| formula | symmetry | system | method | remark | E_surf [J m⁻²] |
|---|---|---|---|---|---|
| TaV5W6 | Immm | (001) surface, 13.0 Å film | r²SCAN+SOC | doubtful: it includes the strain energy of another functional's geometry | 3.2 |
| ordered In₀.₇₅Al₀.₂₅Sb | P3m1 | (112̄0) face, 11.3 Å thick | rVV10 | doubtful: it includes the strain energy of another functional's geometry | 0.4 |
| AsBa₂GePt₆ | R3̄m | (112̄0) face, 6.7 Å thick | DFT-PBEsol | - | 0.9 |
| AgClCs₂ | Cmcm | (001) face, 9.8 Å thick | DFT-r2SCAN | - | 0.2 |
| Ru₅Sc₄Zr | P4/mmm | (110) face, 9.0 Å thick | MACE-MPA-0 (machine-learned potential) | - | 1.9 |
| IrCu8 | I4/mmm | (100) surface, 7.6 Å film | rMS-RPBEl | doubtful: it includes the strain energy of another functional's geometry | 1.7 |
| CaC2-type cerium dicarbide | - | (110) face, 13.1 Å thick | DFT-r2SCAN | - | 0.8 |
| GeRu₅Sc₆ | Immm | (001) face, 6.7 Å thick | SevenNet-0 (machine-learned potential) | - | 1.7 |